Calculated properties

Calculations on tetragonal Zr₄C₃N (No. 123) with DFT (r2SCAN) yield a heat of formation of -1.32 eV/atom.
Calculations on tetragonal CdSiN₂ (No. 122) with hybrid DFT (HSE06) yield a calculated band-gap energy of 3.08 eV.
Calculations on tetragonal B₂CO (No. 122) (at 10 GPa) with DFT (r2SCAN) yield a lowest Γ-point phonon frequency excluding acoustic modes (imaginary reported as negative) of 403.8 cm⁻¹, an average high-frequency dielectric constant of 4.803, a long-wavelength refractive index n∞ averaged over polarisation directions of 2.192 and a ne − no of 0.013.
With LDA (VWN), we obtain for monoclinic Nb₃W₂Mo (No. 10) an average DOS within approximately ±0.2 eV of the Fermi level of 0.613 states/eV per atom.
With PET-OMAD-S (machine-learned potential), we obtain for rhombohedral Sc₂InAlN₄ (No. 160) a B0 of 204 GPa.
With HSEsol, we obtain for orthorhombic Al₃NP₂ (No. 44) a calculated minimum direct energy gap of 0.995 eV.
Calculations on ScGaSb2S6 (Pm) with DFT (PBEsol) (remark: doubtful) yield a low-frequency dielectric constant of 34.7.
With vdW-DF2, we obtain for rhombohedral Sn₃C₆Si (No. 160) a heat of formation of 0.98 eV/atom.
Calculations on rhombohedral CdCN₂ (cadmium cyanamide) (No. 166) with DFT (PBEsol) yield a C33 of 265.2 GPa, a C44 of 11.64 GPa, a Voigt-Reuss-Hill Poisson ratio ν_VRH of 0.386, a vL (polycrystal) of 5.200 km/s, a speed of sound (shear waves, polycrystal) of 2.241 km/s and a Debye characteristic temperature from elastic data of 319.7 K.
Calculations on scheelite zirconium germanate (-0.75% biaxial strain in the (001) plane) with DFT (PBEsol) yield a strain energy Es of 1.718 meV atom⁻¹ and a mean biaxial stress (tension positive) of -3.557 GPa.
Calculations on tetragonal NaBa₄CuC₂O₁₀ (No. 121) (at 3 GPa) with DFT (r2SCAN) yield a lattice parameter a of 5.760 angstrom, a unit-cell parameter c of 15.22 angstrom, a mass density of 5.391 g cm⁻³, a ⟨dNN⟩ of 1.803 angstrom, a smallest first-neighbour distance of oxygen of 1.283 angstrom and a longest O–neighbour distance in the first coordination sphere of 1.826 angstrom.
Calculations on trigonal ScLaPt₂Al₂ (No. 164) (at 4 GPa) with DFT (r2SCAN) yield a mean atomic volume of 19.5 Å^3/atom.